First-principles data

## P-3m1 ZrSe2(0001) on P63mc MgTe(10-10)
r²SCAN+rVV10 results
work of interfacial separation: 0.197 J/m²
minimum distance across the interface d_min: 2.86 Å
dipole potential step across the interface: -0.480 eV

## Mo(110) on CaMoO4(001) (scheelite structure)
r²SCAN+rVV10 results
remark: this method failed a lab check: a work of adhesion's change between two substrates
work of separation (WoS): 1.60 J/m²
work of adhesion (limited to the metal's work of cohesion): 1.60 J/m²
wetting angle: 122 deg

## Xe(110)/TbNiSb(110) heterointerface
r²SCAN+rVV10 with HSE06 band edges results
remark: 4f levels left out
hole barrier from Xe into TbNiSb: -5.06 eV
electron barrier from TbNiSb into Xe: 1.46 eV

## VWB3 (Cmcm)
the RPA on formation and cohesion (on r²SCAN's orbitals) results
RPA formation energy: -0.56 eV atom⁻¹

## ErReB4 (Pbam), (110) surface
r²SCAN results
surface energy: 2.78 J/m²

## TiCoSb(110)/CuInSe2(110) heterointerface
r²SCAN+rVV10 with HSE06 band edges results
hole barrier from TiCoSb into CuInSe2: 0.460 eV
electron barrier from CuInSe2 into TiCoSb: 1.12 eV

## InAs/Al0.625Ga0.375As0.1875Sb0.8125 on Al0.625Ga0.375As0.1875Sb0.8125(001)
HSE06+SOC results
electron barrier from InAs into Al0.625Ga0.375As0.1875Sb0.8125: 1.36 eV
hole barrier from InAs into Al0.625Ga0.375As0.1875Sb0.8125: -0.267 eV
calculated energy gap of InAs: 0.305 eV
calculated energy gap of Al0.625Ga0.375As0.1875Sb0.8125: 1.40 eV

## Cu(100) on NaCl(100)
r²SCAN+rVV10 results
minimum distance across the interface d_min: 2.83 Å
dipole potential step across the interface: 1.32 eV

## ZrWSi (zirconium tungsten silicide) (Pnma)
r²SCAN results
B_0: 200 GPa

## R-3c Al2O3(0001) on R-3c Ga2O3(0001)
r²SCAN+rVV10 results
work of interfacial separation: 3.02 J/m²
minimum distance across the interface d_min: 2.01 Å
dipole potential step across the interface: 0.346 eV

## Fm-3m Na2S(111) on F-43m CdS(110)
r²SCAN+rVV10 results
work of interfacial separation: 0.529 J/m²
minimum distance across the interface d_min: 2.50 Å
dipole potential step across the interface: -2.36 eV

## Fd-3m Si(110) on P213 RuSi(110)
r²SCAN+rVV10 with HSE06 band edges results
hole barrier from Si into RuSi: -0.211 eV
electron barrier from RuSi into Si: 0.209 eV

## CsF(110)/Ba2PdF6(100) heterointerface, coincidence cell 2
r²SCAN+rVV10 with HSE06 band edges results
hole barrier from CsF into Ba2PdF6: -1.02 eV
electron barrier from Ba2PdF6 into CsF: 2.30 eV

## NaF(100)/Sc2O3(100) heterointerface, coincidence cell 2
r²SCAN+rVV10 with HSE06 band edges results
hole barrier from NaF into Sc2O3: -3.01 eV
electron barrier from Sc2O3 into NaF: 0.139 eV

## Pnma P2O5(100) on Pm-3m SrZrO3(110)
r²SCAN+rVV10 results
work of interfacial separation: 1.38 J/m²
minimum distance across the interface d_min: 1.50 Å
dipole potential step across the interface: 1.53 eV

## Zr3GeO8(001)/SiO2(001) (P4_12_12) heterointerface
r²SCAN+rVV10 with HSE06 band edges results
hole barrier from Zr3GeO8 into SiO2: 0.926 eV
electron barrier from SiO2 into Zr3GeO8: -0.914 eV

## NaF(100) on LiO(10-10), coincidence cell 3
r²SCAN+rVV10 results
work of interfacial separation: 0.561 J/m²
minimum distance across the interface d_min: 1.79 Å
dipole potential step across the interface: 0.211 eV

## CaSb2O6(10-12)/ZnGa2S4(100) heterointerface, coincidence cell 2
r²SCAN+rVV10 with HSE06 band edges results
hole barrier from CaSb2O6 into ZnGa2S4: -1.35 eV
electron barrier from ZnGa2S4 into CaSb2O6: -0.118 eV

## Ti9C4 (P31m), compare: mixture
RPBE against the same mixture relaxed again results
ΔE_RPBE vs. competing-phase mixture: 48 meV atom⁻¹

## InN(10-10) on perovskite CaSnO3(010)
r²SCAN+rVV10 results
work of interfacial separation: 1.46 J/m²
minimum distance across the interface d_min: 2.15 Å
dipole potential step across the interface: 0.142 eV

## NaCl(100) on PbS(100)
r²SCAN+rVV10 results
work of interfacial separation: 0.276 J/m²
minimum distance across the interface d_min: 3.03 Å
dipole potential step across the interface: -0.267 eV

## BaSnO3(100) on Cu3NbSe4(100)
r²SCAN+rVV10 results
work of interfacial separation: 0.743 J/m²
minimum distance across the interface d_min: 1.84 Å
dipole potential step across the interface: -2.14 eV

## GaS(0001) on hexagonal MoTe2(0001)
r²SCAN+rVV10 results
work of interfacial separation: 0.293 J/m²
minimum distance across the interface d_min: 3.92 Å
dipole potential step across the interface: -0.0713 eV

## Sc2Cu2Sr2BaO5S2 (I4/mmm)
r²SCAN results
density: 5.14 g/cm³
E_hull (compound itself excluded from the hull): 23 meV atom⁻¹
cohesive energy per atom: 5.63 eV atom⁻¹